Simulation summary

| Compound | Method | Remark | Result |
|---|---|---|---|
| the gas-phase protolysis RuCl3I + HI → RuCl2I2 + HCl | r²SCAN-D4 on a saddle from the learned potential OrbMol-v2 | not checked against measurements; DFT didn't confirm this saddle; a ground state's spin is unsure | singlet TS electronic energy with respect to the isolated reactants 20.5 kJ mol⁻¹ |
| the gas-phase abstraction Si(CH3)3(N(CH3)2) + F → Si(CH3)3(N(CH2)(CH3)) + HF | r²SCAN-D4 on a saddle from the learned potential OrbMol-v2 | not checked against measurements; DFT didn't confirm this saddle | E_elec(TS) − E_elec(separated reactants) on the doublet surface -1.8 kJ mol⁻¹ |